Computed values

the gas-phase dissociative electron attachment e⁻ + SiH2(OtBu) → SiH(OtBu)⁻ + H was studied in CCSD(T)//ωB97X-D3(BJ) (remark: not checked against measurements), where its thermochemical threshold energy at 0 K equals 1.96 eV.
Ba,W-codoped polar orthorhombic ZrO2 (Pca2₁) with 6.25% Ba and 6.25% W on the cation sites (fully relaxed (zero stress), one Zr28Ba2W2O64 SQS realization, single ferroelectric domain, Voigt axes 1 ∥ long lattice vector and 3 ∥ P counted from fluorite) was studied in r2SCAN (remark: not checked against measurements; the polar phase is strongly distorted), where its piezoelectric constant e31 equals -5.11 C/m², its piezoelectric constant e32 equals -2.90 C/m², its piezoelectric constant e15 equals -0.50 C/m² and its piezoelectric constant e24 equals 1.82 C/m².
In the lab, CdS (P63mc) shows a defect level below the conduction band of 32.7 meV (for Cl, donor) and a defect level below the conduction band of 0.03 eV (single crystal, for Cl, donor). Within DD-RSH-CAM + a hydrogenic model with r2SCAN's band mass, Cl substituting for S (Cl(S)) in wurtzite CdS (P63mc, hexagonal) (remark: this method missed its lab check) is found to have a transition level above valence band (+1/0) of 2.78 eV and a transition level below conduction band (+1/0) of 0.03 eV.
Within HSE06 on r2SCAN geometries, a Ga atom (bonded to 4 O; 3.15 Å from the defect) at interstitial H (charge -1; as H on metal; nearest metals Zn at 1.6 Å, Zn at 2.0 Å, In at 2.7 Å, Ga at 2.8 Å and Zn at 3.1 Å) in non-crystalline InGaZnO4 formed by cooling at 270 kelvin per picosecond (remark: such values missed their lab check; a learned potential made the glass; usually not the lowest form at this charge; includes a lasting rearrangement of the glass) is found to have a quadrupole coupling C_Q of ⁷¹Ga of -21.3 MHz.
the gas-phase reaction NbF4(SH) → NbF4 + SH was studied in PBE0-D3(BJ) (remark: not checked against measurements), where its bond dissociation enthalpy at 298 K equals 269.5 kJ/mol and its reaction entropy at 298 K and 1 bar equals 155 J/(mol K).
The reaction Hf(NMe2)4 → C8H23HfN4* + H* (by C-H scission; Hf(NMe2)4 = tetrakis(dimethylamido)hafnium) at a full inhibitor layer of (dimethylamino)trimethylsilane (bound by SiMe3(NMe2) → SiC5H14N* + ½ H2; 1.8 per nm²) on bare Pt(111) (1.67 nm² cell) was studied in rev-vdW-DF2//r2SCAN+rVV10 (remark: not checked against measurements), where its reaction energy (from the separated reactants to the adsorbed products) equals 0.10 eV.
An O atom (bonded to 3 In; 2.47 Å from the defect) at an O vacancy holding two H (charge +2; as one H on metal and a hydroxyl; the missing O was bonded to 3 In; nearest metals In at 1.8 Å, In at 2.5 Å, In at 2.7 Å, Zn at 3.3 Å and In at 3.5 Å) in a-InGaZnO (In:Ga:Zn = 3:1:1) was studied in LAK on r2SCAN geometries (remark: such values missed their lab check; a learned potential made the glass), where its quadrupole coupling C_Q of ¹⁷O equals 4.37 MHz.
Within r2SCAN+rVV10, a gain peak (mostly the symmetric C-H stretch of CH3 bonded to N) in the infrared difference spectrum (after less before, reacting groups only, field normal to the surface, 20 cm-1 line width) of the step N-H* + HfCp(NMe2)3 → N-Hf(C5H5)(NMe2)2* + HNMe2 on β-Si3N4(0001) (NH2: 6.0 nm⁻², NH: 6.0 nm⁻²) (lateral cell size 1.5 nm²) (remark: such values missed their lab check in r2SCAN+rVV10; the product may have lower forms) is found to have a harmonic wavenumber of 2924 cm-1.
P42/nmc tetragonal HfO2:(V,N), V on 6.25% of cation sites, N on 3.12% of anion sites (cell and ions relaxed to zero stress, single Hf30V2O62N2 SQS cell) was studied in HSE06 (remark: not checked against measurements; the tetragonal cell is distorted, and is tetragonal only on average), where its mean optical permittivity equals 4.60.
A Zn atom (neighbours O at 1.86, 1.86 and 2.01 Å; nearest metal In at 3.02 Å; 2.51 Å from the defect) at an O vacancy (charge +2; the missing O was bonded to 3 In and 1 Zn; nearest metals In at 2.4 Å, In at 2.4 Å, In at 2.5 Å, Zn at 2.5 Å and Zn at 3.2 Å) in a-InGaZnO (In:Ga:Zn = 4:1:1) was studied in LAK ΔSCF on r2SCAN geometries (remark: not checked against measurements; a learned potential made the glass; without the cell's charged background, about 0.2 eV higher per unit of positive charge), where its core-level Zn 2p binding-energy shift (relative to its element's mean in the defect-free film) equals 0.36 eV.
the gas-phase reaction PEt3 → PHEt2 + C2H4 was studied in ωB97M-V//PBE0-D3(BJ) (remark: not checked against measurements), where its reaction enthalpy at 298 K equals 115.5 kJ/mol, its Gibbs energy of reaction at 298 K and 1 bar equals 67 kJ/mol, its Gibbs energy of reaction at 500 K and 1 bar equals 32 kJ/mol and its Gibbs energy of reaction at 700 K and 1 bar equals -1 kJ/mol.
Within HSE06 on r2SCAN+rVV10 geometries, a free-standing ZrO2 slab (parent phase: polar orthorhombic Pca21, orientation: (100), cation layers: 2) (polar axis ∥ c, adsorbate-free) (remark: not checked against measurements) is found to have an energy of the crystal that it was cut from relative to the bulk monoclinic (P21/c) phase of 62.7 meV per cation.
an isolated pair of neutral H and Ru atoms (lowest electronic state found, relative to the separate atoms) was studied in scalar-relativistic Hartree-Fock (remark: not checked against measurements), where its interaction energy (1.2 Å apart) equals 1.287 eV and its interaction energy (1.3 Å apart) equals 0.100 eV.
polar orthorhombic (Pca21) HfO2 with Nd on 6.25% of the cation sites and compensating vacancies on 1.56% of the O sites ((111) thin film under -2% biaxial strain, one quasirandom Hf30Nd2O63 supercell) was studied in r2SCAN+rVV10, where its volume per cation site equals 33.09 Å³, its mean polar displacement of the anions from their fluorite sites equals 0.275 Å and its mean in-plane stress (positive if tensile) equals -7.5 GPa.
Within r2SCAN-D4//ωB97X-D3(BJ), the gas-phase ion-pair formation e⁻ + Si(OEt)3 → Si(OEt)2⁻ + OEt⁺ (rearranged) + e⁻ (remark: not checked against measurements) is found to have a thermochemical threshold energy at 0 K of 9.33 eV.
the aqueous reaction in which H2O2 oxidizes Si(OH)2F-H at its Si–H bond (3 extra explicit H2O, [etchant] = 1 M, multistep oxidation pathway) was studied in PBE0-D3(BJ)/SMD//B3LYP-D4 (remark: this method missed its lab check), where its Gibbs energy of the reactant complex relative to the separated reactants (25 °C) equals 12.1 kJ/mol, its Gibbs energy of the first transition state relative to the separated reactants (Si-O forms and 2 H transfers, 25 °C) equals 67.3 kJ/mol, its Gibbs energy of the intermediate relative to the separated reactants (adduct, 25 °C) equals 52.2 kJ/mol, its Gibbs energy of the second transition state relative to the separated reactants (H-O forms, Si-H breaks, O-O breaks and 2 H transfers, 25 °C) equals 90.2 kJ/mol and its Gibbs energy of the product complex relative to the separated reactants (25 °C) equals -435.9 kJ/mol.